Calculated properties

Formula & Space group & Functional & Remark & Highest optical phonon frequency at Γ [1/cm] \\
\hline
CdAt3 & C2 & r2SCAN & without LO-TO splitting & 135 \\